Calculated properties

C [Fd-3m], Mg on C's site next to O on C's site, charge +2, spin 1, about C3v symmetry, nucleus: C with 4 C at 1.53 to 1.54 Å, 3.71 Å from the atom with the most spin, mean of 6 alike
functional: hybrid DFT (HSE06)
principal ¹³C hyperfine value (smallest in size): 1.52 MHz
principal ¹³C hyperfine value (middle in size): 1.64 MHz
principal ¹³C hyperfine value (largest in size): 4.07 MHz
core-polarization part of the isotropic ¹³C hyperfine coupling: -0.68 MHz

product complex of the vapor-phase ligand redistribution GaF3 + BBr3 → GaBrF2 + BBr2F, singlet
functional: ωB97X-D3(BJ)
entropy at 298 K and 1 bar relative to the separated reactants: -130.1 J/(mol K)
total Hirshfeld charge on the first reactant's atoms: -0.08 e